When strontium ruthenium oxide (Sr3RuO6) [R-3, rhombohedral] is calculated with DFT-HSE06, the calculated band gap is 0.94 eV.
When intermetallic NbFe2Ni [P4/mmm, tetragonal] is calculated with r2SCAN + spin-orbit coupling, the magnetic anisotropy constant is 1.01 MJ/m³, the magnetic anisotropy energy is 0.16 meV per magnetic atom, the magnetic anisotropy field is 3.9 T, the magnetic hardness parameter is 1.72 and the bound on the energy product is 86 kJ/m³.